Calculated properties

## a free-standing (100) film of 6 cation layers cut from polar orthorhombic (Pca21) ZrO2, polar axis c, 1×2 cell, bare, doped with 1 Ca for Zr and 1 O vacancy per 51 Å² cell, dopants in the outermost cation layer
one-shot HSE06 on r2SCAN+rVV10 orbitals and geometries results
remark: not checked against measurements; the doped film is only metastable; the k-mesh can miss a band edge
ionization potential (IP) at the face nearest the dopants: 7.67 eV
energy from the valence band maximum to the vacuum level at the far face: 8.36 eV
electron affinity of the surface near the dopants: 2.45 eV
electron affinity of the far surface: 3.14 eV
computed E$_{gap}$ (counting any surface states): 5.2 eV

## gas-phase oxygen transfer Rh(acac)(cod) + N2O → RhO(acac)(cod) + N2, acac: acetylacetonate, cod: 1,5-cyclooctadiene
ωB97X-D3(BJ) results
entropy of reaction at 298 K and 1 bar: 35.4 J/(mol K)
zero-point vibrational energy contribution to the heat of reaction: -10.9 kJ/mol

## Pd in Fm-3m, Ar trapped at a vacancy, vacancies in equilibrium, under 1 bar of Ar, if no compound forms
DFT-r2SCAN results
remark: not checked against measurements; run without spin, though r2SCAN would give the crystal moments
common logarithm of the equilibrium Ar-to-host atom ratio in solid solution at 100 °C: -69.1
common logarithm of the equilibrium Ar-to-host atom ratio in solid solution at 400 °C: -41.2
common logarithm of the equilibrium Ar-to-host atom ratio in solid solution at 800 °C: -28.2

## amorphous InGaZnO4 (cooled at 3 K/ps), In atom (bonded to 4 O and 1 H; to 5 O without the defect; 2.02 Å from the defect) at an O vacancy holding two H (charge +2; as one H on metal and a hydroxyl; the missing O was bonded to 2 In and 2 Zn; nearest metals In at 2.1 Å, In at 2.1 Å, Zn at 2.2 Å, Zn at 2.5 Å and Ga at 3.4 Å)
DFT-r2SCAN results
remark: such values missed their lab check, which had only other elements; a learned potential made the glass
indium-115 quadrupolar coupling C_Q: -264 MHz
electric field gradient asymmetry parameter: 0.51

## zinc-blende GaAs, nearest-neighbor C$_\text{As}$–V$_\text{As}$ pair, charge +2, Cs symmetry, atom: the defect's C, with 4 Ga as neighbours
DFT-r2SCAN results
ω$_{E}$ (stiffest axis, all other atoms clamped): 607 1/cm
single-atom vibrational frequency along the axis of intermediate stiffness with all other atoms frozen: 557 1/cm
lowest vibrational wavenumber from the single-atom partial Hessian (all other atoms frozen): 495 1/cm

## BP (F-43m) with 6.25% of the P atoms replaced by Te (2.7×10²¹ cm⁻³), non-SOC calculation, ordered array of neutral impurities, host at its undoped r2SCAN lattice constants
TASK on r2SCAN geometries results
remark: not checked against measurements
number of delocalised electrons contributed per dopant: 1

## thermal ALD, film: CoSi$_{2}$, starting surface: CoSi$_{2}$(110), mixed Co/Si termination, pulse sequence: CoCl$_{2}$, SiH$_{2}$I$_{2}$, doses: 10 Pa for 2 s then 100 Pa for 10 s, with 5 s purges
a mean-field microkinetic model on r2SCAN+rVV10//rev-vdW-DF2 (worse than guessing on published processes) results
remark: this model missed its lab check; growth may be false or begin too cold, as the functionals may put it too far downhill; growth from the precursor alone may be false; some by-products' volatility is assumed; self-limited growth, off the film's composition; the amount may depend on the film's assumed reach
net Co GPC at 400 °C: 6.2 atoms/nm²
net Si GPC at 400 °C: 5.5 atoms/nm²

## the reaction Ir(cod)(Cp)* → Ir(cod)* + (Cp)* on Ir(211) precovered with 7.7 NH per nm², 1.82 nm² cell, cod: 1,5-cyclooctadiene
harmonic transition-state theory on RPBE//rev-vdW-DF2 results
remark: an adsorbate's ring lies on the surface, and has nearly left its metal; a lower path may have been missed; DFT didn't follow the whole path; may be too fast, as any rise to the separated fragments isn't counted; the reactant is unbound in this method, so this means little
log10 k$_{fwd}$ (s⁻¹) at 200 °C: 4.5
log10 k$_{fwd}$ (s⁻¹) at 300 °C: 6.2
log10 k$_{fwd}$ (s⁻¹) at 400 °C: 7.4

## zinc-blende InP in F-43m, Be on In's site next to P on In's site, charge -1, Cs symmetry, local vibrational mode: the 3rd highest of 13 found about its light atoms
DFT-r2SCAN results
remark: further local modes may be missing; the cell may be too small
KE(defect Be)/KE(mode): 0.82
mode KE fraction on one P at 2.26 Å from defect Be (higher of 2 values): 0.08
mode KE fraction on one P at 2.26 Å from defect Be (lower of 2 values): 0.08
angle of the mode eigenvector to a ⟨110⟩ axis at the defect's beryllium atom: 1 deg

## gas-phase abstraction from Zn(C$_{2}$H$_{5}$)$_{2}$ by NH$_{2}$ to form Zn(C$_{2}$H$_{4}$)(C$_{2}$H$_{5}$) and NH$_{3}$
ωB97X-D3(BJ) results
r(C–H) of the reacting bond in the first reactant: 1.10 Å
Mayer bond order (MBO) of the reactive C–H bond in the first reactant: 0.98
Hirshfeld partial charge on the Zn atom of the first reactant: 0.48 e
q$_{Hirshfeld}$(C) at the reaction site in the first reactant: -0.14 e

## decomposition of adsorbed Al(CH$_{3}$)$_{3}$Cl to adsorbed Al(CH$_{3}$)$_{2}$Cl and adsorbed CH$_{3}$ on the Mo(321) surface
harmonic transition-state theory on r2SCAN+rVV10//rev-vdW-DF2 results
remark: the same calculation in rev-vdW-DF2 missed its lab check on barriers; no saddle, as the path falls straight to the products; further bonds break past the saddle
log10 k$_{fwd}$ (s⁻¹) at 200 °C: 12.8
log10 k$_{fwd}$ (s⁻¹) at 300 °C: 12.7
log10 k$_{fwd}$ (s⁻¹) at 400 °C: 12.5
log10 of the reverse rate constant in s⁻¹ at 300 °C, per site at unit coverages: -1.0

## amorphous gallium zinc oxide with an atomic Ga:Zn ratio of 2:1, O atom (bonded to 3 Ga at 1.81 to 2.16 Å), melt-quench model no. 8, without defects
LAK on r2SCAN geometries results
remark: such values missed their lab check; a learned potential made the glass
NQCC C_Q for ¹⁷O: 4.40 MHz

## beta-Ga$_{2}$O$_{3}$ in C2/m, nearest-neighbor Al$_\text{Ga}$–Zn$_\text{Ga}$ pair, charge 0, spin 1/2, on the Ga site with 4 O at a mean 1.84 Å and the Ga site with 6 O at a mean 2.00 Å, about C1 symmetry, nucleus: O with 3 Ga at 1.86 to 2.00 Å, 2.45 Å from the atom with the most spin
DD-PBE0 on HSE06 geometries results
isotropic ¹⁷O HFCC: -42.1 MHz
anisotropic ¹⁷O hyperfine coupling constant b (A∥ = a + 2b): -31.7 MHz
¹⁷O quadrupolar coupling constant C$_{Q}$: 2.16 MHz
integrated spin magnetization in the atom's Voronoi volume: 0.184 electrons

## c-BN, nearest-neighbor Be$_\text{B}$–C$_\text{N}$ pair, global-minimum configuration found for each charge state
DFT-HSE06 results
remark: the pair may not be bound; not checked against measurements
(-1/-2) charge transition level above the VBM at -1.5% hydrostatic volume change: 3.301 eV
(-1/-2) charge transition level above the VBM at +1.5% hydrostatic volume change: 3.254 eV
ε(-1/-2) − E$_{VBM}$ at -2% (001) biaxial strain, lowest-energy orientation: 3.235 eV
ε(-1/-2) − E$_{VBM}$ at +2% (001) biaxial strain, lowest-energy orientation: 3.055 eV
ε(-1/-2) − E$_{VBM}$ for the lowest-energy orientation under [110] uniaxial stress at -1% strain: 3.263 eV
ε(-1/-2) − E$_{VBM}$ for the lowest-energy orientation under [110] uniaxial stress at +1% strain: 3.238 eV

## gas-phase abstraction from MoBr$_{4}$ by SiCl$_{3}$ to form MoBr$_{3}$ and SiBrCl$_{3}$
PW6B95-D3(BJ)//ωB97X-D3(BJ) results
remark: the same calculation in ωB97M-V missed its lab check on transition metals' reaction enthalpies
ΔH of reaction at 298 K: -90.9 kJ/mol

## amorphous multicomponent oxide with In, Ga and Zn cations in a mole ratio of 5:1:6, Zn atom (neighbours O at 1.91, 1.95 and 2.00 Å; H at 1.71 Å; nearest metal Ga at 2.82 Å; 1.71 Å from the defect) at an O vacancy holding one H (charge -1; as H on metal; the missing O was bonded to 2 In and 2 Zn; nearest metals Zn at 1.8 Å, In at 1.9 Å, In at 1.9 Å, Zn at 2.5 Å and Zn at 3.1 Å)
r2SCAN ΔSCF results
remark: not checked against measurements; a learned potential made the glass; the structure isn't a minimum in HSE06; metals trap two of the electrons, and in HSE06 such forms are almost never as stable as charge +1; without the cell's charged background, about 0.2 eV higher per unit of positive charge
Zn 2p binding energy relative to the average for zinc in the defect-free film: 0.49 eV

## amorphous indium zinc oxide with an atomic In:Zn ratio of 1:5, Zn atom (with a share of the trapped electrons; neighbours O at 1.96, 1.98 and 1.99 Å; nearest metal Zn at 2.34 Å; 4.86 Å from the defect) at interstitial H (charge -1; as a hydroxyl; nearest metals Zn at 2.3 Å, Zn at 2.3 Å, Zn at 2.6 Å, In at 2.6 Å and In at 2.6 Å)
DFT-r2SCAN results
remark: such values missed their lab check; a learned potential made the glass; metals trap two of the electrons, and in HSE06 such forms are almost never as stable as charge +1
nuclear quadrupole coupling constant C_Q of ⁶⁷Zn: 9.0 MHz
electric field gradient asymmetry parameter: 0.89

## the aqueous cleavage of the Si-Ge bond of SiH2(OH)-GeH3 (a cluster model of SiGe) by OH⁻ with N(CH3)4⁺, 3 further explicit waters, etchant at 1 mol/L, its parts already together, associative path
ωB97M-V/SMD//B3LYP-D4 results
remark: this method missed its lab check; ωB97M-V's barriers for Ge and SiGe are far above those from measured etch rates
gas-phase electronic term ΔE‡_gas of the Gibbs energy of activation at 25 °C: 47.5 kJ/mol
implicit solvation contribution to the free energy barrier at 25 °C: 7.3 kJ/mol
ZPE correction to the activation free energy at 25 °C: -9.2 kJ/mol
thermal enthalpy contribution to ΔG‡ at 25 °C: -3.0 kJ/mol
entropic contribution (−TΔS‡) to the Gibbs free energy of activation at 25 °C: 7.8 kJ/mol

## (2×1)-reconstructed Ge(100) surface with each dimer atom capped by a single F, etch step Br2(g) → Br (on a further Ge and a further Ge) + Br (on the site's own Ge), with the surface's Ge-Ge parted, and Ge-F formed (the first reaction of Br2 near the Ge-Ge back bond of (*Ge)2GeF2; once the site has reacted with 1 F2), 1.28 nm² supercell
transition-state theory on RPBE//r2SCAN+rVV10 results
remark: r2SCAN+rVV10 missed its lab check on barriers; another bond may react more easily
log10 of the reaction rate per free site in s⁻¹ from the gas phase at 1 Torr and 25 °C: -16.4
log10 of the reaction rate per free site in s⁻¹ from the gas phase at 1 Torr and 250 °C: -8.7
log10 of the reaction rate per free site in s⁻¹ from the gas phase at 1 Torr and 600 °C: -4.4

## bare W(110), C atom (in CH3; bonded to 3 H, and to 3 W of the surface; one of 2 alike) of the adsorbed product of the step AlMe2* → AlMe* + Me* (earlier: AlMe3 monomer dissociates at its bond to Me), coverage 0.88 per nm²
RPBE ΔSCF on r2SCAN+rVV10 geometries results
remark: its lab check passed, but had no case like this; the product may have lower forms
C 1s core-level binding energy (CLBE, Fermi-level reference, aligned to one measured peak): 284.51 eV

## low quartz (SiO$_{2}$), nearest-neighbor S$_\text{O}$–Cu$_\text{i}$ pair, charge 0, spin 1/2, about C1 symmetry, nucleus: S with 2 Si at 2.04 to 2.42 Å and 1 Cu at 2.22 Å, part of the defect, 2.22 Å from the atom with the most spin
DFT-HSE06 results
remark: this charge is never the stable one; the isotropic part lacks core polarization
isotropic ³³S hyperfine constant: 77.0 MHz
dipolar part T of the ³³S hyperfine tensor (A∥ = A$_{iso}$ + 2T): 23.7 MHz

## near-interfacial V_Si center in a Si$_{3}$N$_{4}$-on-Si(001) stack, Δz = 9.3 Å into Si from interface 1, site with coordination 4 (all Si)
HISS results
remark: one site in one model; shallow levels aren't counted; a nearby site is lower; a lower state of another sort isn't counted; the defect moves or rebonds away from this site; the carrier is trapped on other atoms nearby
stable charge state at the Si VBM: 1 e
most stable charge state for a Fermi level at the Si conduction-band edge: -2 e

## shorted MIM structure with cobalt-terminated CoAl(001) plates and a (001)-oriented P4mm PbTiO$_{3}$ insulator, 16 cation planes thick, ending in TiO2 below and PbO above, CsCl-type CoAl strained to fit the film, abrupt single-domain model, at the bottom electrode
LDA on r2SCAN+rVV10 geometries results
remark: the same calculation in r2SCAN+rVV10 missed its lab check; carriers spilled into the film in r2SCAN+rVV10, so barriers and fields reflect a pinned band edge, not the interface; sensitive to spin; includes any change in the interface's bonding
change in electron Schottky barrier height on polarization reversal (P away from minus toward the electrode): 0.99 eV

## HfN in Fm$\bar{3}$m, Ir impurity, Δμ$_{i}$ ≤ 0 and vacancy E$_{f}$ ≥ 0 as the only bounds on the rich limits, no limits from other compounds
optB86b-vdW on r2SCAN geometries results
remark: the same calculation in r2SCAN missed its lab check
equilibrium E$_{a}$ for Hf-vacancy-assisted diffusion from the ground-state site, Hf-rich: 5.92 eV
activation energy for N-vacancy-mediated diffusion at equilibrium under Hf-rich conditions, referenced to the most stable site: 3.28 eV
activation energy for Hf-vacancy-mediated diffusion at equilibrium under N-rich conditions, referenced to the most stable site: 2.73 eV
equilibrium E$_{a}$ for N-vacancy-assisted diffusion from the ground-state site, N-rich: 6.74 eV

## aqueous cleavage of the Si-Si bond of SiF-Si at a corner of a ten-atom cage cut from silicon and capped with H, as on a (111) face (a cluster model of silicon) by water (helped by H3PO4), 3 added explicit waters, c(etchant) = 1 mol/L, associative path instead of the lowest path located
r2SCAN-D4/SMD//B3LYP-D4 results
remark: this method missed its lab check; rough, as a constrained structure stands in for a saddle
Δ‡G at 25 °C (greatest increase from the reactants or any preceding local minimum): 104.7 kJ/mol

## Rh in Fm-3m, step along [001] on the (110) surface, unreconstructed, one layer high, from the vicinal (650) surface with terraces 14.7 Å wide, mean over the Rh atoms with 7 neighbours within 3.20 Å
DFT-PBEsol results
displacement u$_{⊥}$ from the bulk lattice site (normal to the vicinal plane, positive outwards): -0.12 Å
average change from bulk in the lengths of bonds to neighboring atoms: -2.1 %
mean energy of the filled d states (E$_{F}$ set to zero): -2.40 eV

## hydroxyl-covered (0001) face of hexagonal La$_{2}$O$_{3}$ with an areal density of 10.0 OH nm⁻², reaction O-AlEt2* + H2O → O-AlEt(OH)* + C2H6 (co-reactant's ligand exchange; following O-H* + AlEt3 → O-AlEt2* + C2H6; the grafted Al is bonded to one O and one OH of the surface), surface cell area 1.20 nm²
r2SCAN+rVV10 results
remark: not checked against measurements
adsorption energy before reaction (negative if bound): -0.81 eV
energy change on going from the separated reactants to the separated products: -1.38 eV
energy of reaction from isolated reactants to isolated products, at the best site identified: -2.02 eV
reaction energy from separated reactants to adsorbed products, before desorption: -1.75 eV
energy cost of desorbing the gaseous product from the surface: 0.37 eV

## bilayer of ZrSSe (S-Zr-Se from the bottom) on PtSe$_{2}$ in AbC BaC stacking, registry given bottom first, anions in caps, strained to a shared lattice constant a
HSE06-D3(BJ) on r2SCAN+rVV10 geometries results
remark: not checked against measurements
electrostatic potential offset between vacuum plateaus (top minus bottom): -11.8 mV

## VSi2 in P6222, F trapped at a vacancy of Si, F next to 2 V and 4 Si, including the vacancy's formation, F taken from HF with release of H2, removed Si referred to the pure element
DFT-r2SCAN results
remark: not checked against measurements
solution energy without ZPE correction: 3.34 eV
dissolution energy including zero-point vibrational energy: 3.28 eV

## TaC in Fm$\bar{3}$m, S bound to the Ta vacancy, S at Ta vacancy, 5 Ta and 6 C neighbours, host C displaced off lattice sites, vacancy formation included, S from H$_{2}$S releasing H$_{2}$, elemental Ta reference
r2SCAN+rVV10 on rescaled r2SCAN geometries results
remark: not checked against measurements
solution energy without ZPE correction: 6.34 eV
ZPE-corrected solution energy (ZPE from r2SCAN): 6.28 eV

## amorphous indium gallium oxide with an atomic In:Ga ratio of 1:5, Ga atom (bonded to 4 O; 3.25 Å from the defect) at an O vacancy holding one H (charge -1; as H on metal; the missing O was bonded to 3 Ga; nearest metals Ga at 1.9 Å, Ga at 2.1 Å, Ga at 2.2 Å, Ga at 3.2 Å and Ga at 3.3 Å)
LAK on r2SCAN geometries results
remark: such values missed their lab check; a learned potential made the glass; metals trap two of the electrons, and in HSE06 such forms are almost never as stable as charge +1
gallium-71 quadrupolar coupling C_Q: -16.8 MHz

## a stack of MoS2, WS2 and WS2 (bottom to top) in AbA BaB AbA stacking, sites lettered from the bottom, anions in capitals, strained to a common lattice
rev-vdW-DF2 results
remark: not checked against measurements; this method probably binds layers somewhat too strongly
interlayer binding energy E$_{b}$ per interface: 22.74 meV/Å²